* amorphous SiO2 with 1.4 free OH per nm², etch step (*O)2SiF2 + Cl2(g) → (*O)SiClF2 + *OCl (Cl2 breaking the Si-O back bond; once the site has reacted with 1 HF), at the Si that starts bonded to F at 1.58, F at 1.58, O at 1.59 and O at 1.61 Å, whose 1.61 Å bond breaks, 1.45 nm² cell: HSE06-D3(BJ)//r2SCAN+rVV10 with a ωB97M-V cluster correction (remark: not checked against measurements; one patch of a glass that a learned potential made; one site of one small amorphous model; the surface is metastable, as it has a lower form) adsorption energy ΔE_ads of the unreacted species (more negative = more strongly bound) -0.36 eV